When an O atom (bonded to 3 Ti at 2.20 to 2.27 Å and 2 Zr at 2.30 to 2.37 Å; 3.0 Å from the defect's centre; 1.4 Å outside the electrode's outer plane that the polarization points away from) at N on O's site (1.3 Å outside the electrode's outer plane that the polarization points away from) in a stack of orthorhombic Hf0.5Zr0.5O2 between TiN(111) electrodes with 5.6 more O per nm² is calculated with r2SCAN (remark: one small model of the interface; the oxide has a head-to-head domain wall), the oxygen net charge from Bader partitioning of the ground-state density is -1.43 e.
We ran PBEsol on cubic zirconium carbide (#225) (shear plane (001), shear direction [110], remaining stresses zero) and found that its τ_true at shear strain γ = 21% is 26.0 GPa, its τ_true at shear strain γ = 24.5% is 27.3 GPa, its τ_true at shear strain γ = 28% is 27.5 GPa and its τ_true at shear strain γ = 31.5% is 26.7 GPa.